## isolated system of two neutral calcium atoms, lowest state found, E(AB) − E(A) − E(B)
scalar-relativistic ωB97M-V results
remark: not checked against measurements
interaction energy at a separation of 1.1 Å: 66.30 eV
interaction energy at a separation of 1.2 Å: 46.95 eV
interaction energy at a separation of 1.3 Å: 33.75 eV
interaction energy at a separation of 1.4 Å: 24.49 eV
interaction energy at a separation of 1.5 Å: 17.95 eV
interaction energy at a separation of 1.6 Å: 13.31 eV

## isolated neutral Fe–Pd atom pair, lowest state found, E(AB) − E(A) − E(B)
scalar-relativistic PBE0 results
remark: not checked against measurements
interaction energy at a separation of 1.3 Å: 28.27 eV
interaction energy at a separation of 1.4 Å: 17.42 eV
interaction energy at a separation of 1.5 Å: 10.17 eV
interaction energy at a separation of 1.6 Å: 5.354 eV
interaction energy at a separation of 1.8 Å: 0.371 eV
interaction energy at a separation of 2 Å: -1.447 eV

## an isolated pair of neutral Ne and Re atoms, lowest electronic state found, relative to the separate atoms
scalar-relativistic MP2 results
remark: not checked against measurements; lacks spin-orbit coupling, which matters here
interaction energy at a separation of 2.6 Å: 0.332 eV
interaction energy at a separation of 2.8 Å: 0.183 eV
interaction energy at a separation of 3 Å: 0.096 eV
interaction energy at a separation of 3.25 Å: 0.038 eV

## an isolated pair of neutral S and Ta atoms, lowest electronic state found, relative to the separate atoms
scalar-relativistic MP2 results
remark: not checked against measurements; lacks spin-orbit coupling, which matters here; less sure, as one determinant describes the pair poorly
interaction energy at a separation of 1.1 Å: 77.15 eV

## an isolated pair of neutral Sn and Hg atoms, lowest electronic state found, relative to the separate atoms
scalar-relativistic ωB97M-V results
remark: not checked against measurements
interaction energy at a separation of 0.9 Å: 527.6 eV
interaction energy at a separation of 1 Å: 337.0 eV
interaction energy at a separation of 1.1 Å: 220.0 eV
interaction energy at a separation of 1.2 Å: 144.4 eV
interaction energy at a separation of 1.3 Å: 94.04 eV
interaction energy at a separation of 1.4 Å: 61.09 eV

## an isolated pair of neutral Rb and La atoms, lowest electronic state found, relative to the separate atoms
scalar-relativistic r²SCAN results
remark: not checked against measurements
interaction energy at a separation of 0.8 Å: 604.8 eV
interaction energy at a separation of 0.9 Å: 389.8 eV
interaction energy at a separation of 1 Å: 262.4 eV

## an isolated pair of neutral Cs and La atoms, lowest electronic state found, relative to the separate atoms
scalar-relativistic CCSD(T) results
remark: not checked against measurements; less sure, as one determinant describes the pair poorly
interaction energy at a separation of 2.8 Å: 0.467 eV

## isolated neutral Mg–Y atom pair, lowest state found, E(AB) − E(A) − E(B)
scalar-relativistic Hartree-Fock results
remark: not checked against measurements
interaction energy at a separation of 1.8 Å: 7.489 eV
interaction energy at a separation of 2 Å: 4.322 eV
interaction energy at a separation of 2.2 Å: 2.440 eV
interaction energy at a separation of 2.4 Å: 1.323 eV
interaction energy at a separation of 2.6 Å: 0.723 eV
interaction energy at a separation of 2.8 Å: 0.471 eV

## an isolated pair of neutral Sr and Tc atoms, lowest electronic state found, relative to the separate atoms
scalar-relativistic Hartree-Fock results
remark: not checked against measurements
interaction energy at a separation of 0.3 Å: 9978.1 eV
interaction energy at a separation of 0.35 Å: 6717.2 eV
interaction energy at a separation of 0.4 Å: 4774.7 eV
interaction energy at a separation of 0.45 Å: 3391.1 eV
interaction energy at a separation of 0.5 Å: 2423.2 eV
interaction energy at a separation of 0.6 Å: 1344.1 eV

## isolated neutral N–Ga atom pair, lowest state found, E(AB) − E(A) − E(B)
scalar-relativistic Hartree-Fock results
remark: not checked against measurements
interaction energy at a separation of 0.9 Å: 53.28 eV
interaction energy at a separation of 1 Å: 33.71 eV
interaction energy at a separation of 1.1 Å: 21.05 eV
interaction energy at a separation of 1.2 Å: 12.75 eV
interaction energy at a separation of 1.3 Å: 7.610 eV
interaction energy at a separation of 1.4 Å: 4.559 eV

## isolated neutral I–Re atom pair, lowest state found, E(AB) − E(A) − E(B)
scalar-relativistic r²SCAN results
remark: not checked against measurements; lacks spin-orbit coupling, which matters here
interaction energy at a separation of 1.2 Å: 134.8 eV
interaction energy at a separation of 1.3 Å: 89.69 eV
interaction energy at a separation of 1.4 Å: 59.04 eV
interaction energy at a separation of 1.5 Å: 38.61 eV
interaction energy at a separation of 1.6 Å: 24.77 eV
interaction energy at a separation of 1.8 Å: 8.790 eV

## an isolated pair of neutral F and Ta atoms, lowest electronic state found, relative to the separate atoms
scalar-relativistic Hartree-Fock results
remark: not checked against measurements; lacks spin-orbit coupling, which matters here
interaction energy at a separation of 0.8 Å: 164.8 eV
interaction energy at a separation of 0.9 Å: 96.11 eV
interaction energy at a separation of 1 Å: 56.79 eV
interaction energy at a separation of 1.1 Å: 32.98 eV
interaction energy at a separation of 1.2 Å: 18.04 eV
interaction energy at a separation of 1.3 Å: 8.563 eV